Simulation summary

[GGA-PBEsol] Pd4 Ti3 [#148], Co_{Pd} defect (8-fold site), 1 in 16: density of states within about 0.4 eV of the Fermi energy = 1.077 states/eV per atom
[r²SCAN+SOC] Ga1 Ir1 O6 Sr1 [#149], Zn_{Ga} defect, 1 in 6: density of states within about 0.4 eV of the Fermi energy = 0.512 states/eV per atom
[GGA-PBEsol] Cu2C3S3 [P-1], Ir substituting for Cu (site 1 of 3), 1 in 8: density of states within about 0.4 eV of the Fermi energy = 0.223 states/eV per atom
[HSE06 hybrid DFT] As3 Cu4 Ge1 Sr2 [#21]: density of states within about 0.4 eV of the Fermi energy = 0.250 states/eV per atom
[HISS] Al4 Co1 Pt1 Ru2 [#65], neutral Pt_{Ru} defect, 32-atom cell: density of states within about 0.4 eV of the Fermi energy = 0.180 states/eV per atom, spin polarisation near the Fermi level = 7.12 %, total magnetization of the cell = 3.672 μ_B, largest on-site spin moment = 1.545 μ_B
[HSE06 hybrid DFT] Nb11Mo [C2/m], neutral Nb vacancy (site 2 of 5), 36-atom cell: density of states within about 0.4 eV of the Fermi energy = 1.097 states/eV per atom
[rev-vdW-DF2] Ca2 Ir4 P3 Zn1 [#115], neutral Ca_{i} defect, 30-atom cell: density of states within about 0.4 eV of the Fermi energy = 0.370 states/eV per atom
[mBEEF] BaFeN3 [P-1]: density of states within about 0.4 eV of the Fermi energy = 0.308 states/eV per atom, spin polarisation near the Fermi level = 25.91 %, largest on-site spin moment = 1.017 μ_B
[HSE06 hybrid DFT] P3 S4 Y8 [#12], neutral H_{i} defect, 30-atom cell: density of states within about 0.4 eV of the Fermi energy = 0.298 states/eV per atom
[GGA-PBEsol] C2 Mn1 Ru1 Y1 [#119], neutral V_{Ru} defect, 25-atom cell: density of states within about 0.4 eV of the Fermi energy = 0.616 states/eV per atom, spin polarisation near the Fermi level = -5.92 %, largest on-site spin moment = 0.569 μ_B
[r²SCAN+SOC] Si3 Zr5 [#162], Sb_{Si} defect, 1 in 18: density of states within about 0.4 eV of the Fermi energy = 0.494 states/eV per atom
[r2SCAN meta-GGA] Ba1 In2 Pt1 [#11]: density of states within about 0.4 eV of the Fermi energy = 0.423 states/eV per atom
[HSE06 hybrid DFT] Au6 Cu5 [#71], Cd_{Au} defect (next to 5 Au and 6 Cu), 1 in 18: density of states within about 0.4 eV of the Fermi energy = 0.229 states/eV per atom
[r²SCAN+D3(BJ)] Al1 O4 Pt1 [#109], N_{O} defect (next to 2 Al and 1 Pt), 1 in 16: density of states within about 0.4 eV of the Fermi energy = 0.406 states/eV per atom
[r2SCAN meta-GGA] RuTlTeO6 [P312], neutral Cu interstitial, 27-atom cell: density of states within about 0.4 eV of the Fermi energy = 0.359 states/eV per atom, spin polarisation near the Fermi level = -36.64 %, total magnetization of the cell = 4.093 μ_B, largest on-site spin moment = 1.217 μ_B
[r2SCAN meta-GGA] O1 Se2 V1 Y1 [#12], neutral Vac_{Se} defect (3-fold site), 30-atom cell: density of states within about 0.4 eV of the Fermi energy = 0.352 states/eV per atom, spin polarisation near the Fermi level = 97.87 %, total magnetization of the cell = 14 μ_B, largest on-site spin moment = 2.093 μ_B